With DFT-r2SCAN, we obtain for an orthorhombic TiP2S6(100) slab (space group Fdd2) (terminated by half a plane of S, with S, P, half a plane of S and Ti beneath) an empty surface states below conduction bottom of 0.12 eV and a tensile surface stress averaged over directions of 0.2 N/m.

With DFT-r2SCAN, we obtain for a cubic Li2AgSb(110) slab (space group F-43m) (Li2AgSb-terminated, with Li2AgSb beneath) an empty surface states below conduction bottom of 0.13 eV and a tensile surface stress averaged over directions of 0.3 N/m.

Calculations on the (20-1) surface of InSb2S4F (space group C2/m) (ending in S over Sb) with r²SCAN+rVV10 yield an empty surface states below conduction bottom of 0.34 eV and a tensile surface stress averaged over directions of 0.4 N/m.

Calculations on a monoclinic MgIn2F4(100) slab (space group C2/c) (In-terminated, with F beneath) with DFT-r2SCAN yield an empty surface states below conduction bottom of 0.21 eV and a tensile surface stress averaged over directions of 0.1 N/m.

Calculations on a monoclinic CuZn3O(PO4)2(11-1) slab (space group C2/m) (O-terminated, with O (out of ZnO), Zn (out of ZnO) and P beneath) with DFT-r2SCAN yield an empty surface states below conduction bottom of 0.24 eV and a tensile surface stress averaged over directions of 3.2 N/m.

Calculations on a triclinic SrCaNi(PO4)2(01-1) slab (space group P-1) (terminated by 2 O, with O beneath) with r²SCAN+U yield an empty surface states below conduction bottom of 0.10 eV and a tensile surface stress averaged over directions of 1.2 N/m.

Calculations on a hexagonal FeInO3(10-11) slab (space group P63/mmc) (terminated by half a plane of In, with 2 O beneath) with r²SCAN+U yield an empty surface states below conduction bottom of 0.55 eV and a tensile surface stress averaged over directions of 1.0 N/m.

With r²SCAN+rVV10, we obtain for an orthorhombic SrCaZnAs2(010) slab (space group Cmc21) (Sr-terminated, with As beneath) an empty surface states below conduction bottom of 0.18 eV and a tensile surface stress averaged over directions of 0.4 N/m.

Calculations on the (11-20) surface of Gd3CdAlS7 (space group P63) (ending in Gd over GdS3, S, Gd and S) with DFT-r2SCAN yield an empty surface states below conduction bottom of 0.48 eV and a tensile surface stress averaged over directions of 0.1 N/m.

With DFT-r2SCAN, we obtain for the (0001) face of rhombohedral octalithium plumbate (Li8PbO6) (space group R-3) (terminated by 3 Li, with 3 O beneath) an empty surface states below conduction bottom of 0.17 eV and a tensile surface stress averaged over directions of 1.6 N/m.

Calculations on the (100) surface of FeIn3Ti2O10 (space group P21) (ending in O over O and 2 O) with r²SCAN+U yield an empty surface states below conduction bottom of 0.13 eV and a tensile surface stress averaged over directions of 2.8 N/m.

Calculations on a rhombohedral Cu3NbSeS3(11-20) slab (space group R3m) (terminated by half a plane of Cu2S2, with CuNbSeS beneath) with DFT-r2SCAN yield an empty surface states below conduction bottom of 0.21 eV and a tensile surface stress averaged over directions of 0.1 N/m.

With r²SCAN+U+rVV10, we obtain for an orthorhombic C4H6MnO6(001) slab (space group P212121) (terminated by H (out of H3O2), with H2O2 (out of H3O2) and MnO beneath) an empty surface states below conduction bottom of 0.30 eV and a tensile surface stress averaged over directions of -0.2 N/m.

With DFT-r2SCAN, we obtain for a cubic Ba6ZrO8(110) slab (space group Fm-3m) (terminated by half a plane of Ba, with 2 O beneath) an empty surface states below conduction bottom of 0.91 eV and a tensile surface stress averaged over directions of 0.1 N/m.

Calculations on a β-tin tetraborate(100) slab (terminated by half a plane of SnO, with B beneath) with DFT-r2SCAN yield an empty surface states below conduction bottom of 0.42 eV and a tensile surface stress averaged over directions of -1.3 N/m.

With r²SCAN+rVV10, we obtain for a monoclinic BaGa2As2(10-1) slab (space group P21/c) (Ga-terminated, with BaGaAs2 beneath) an empty surface states below conduction bottom of 0.16 eV and a tensile surface stress averaged over directions of 0.1 N/m.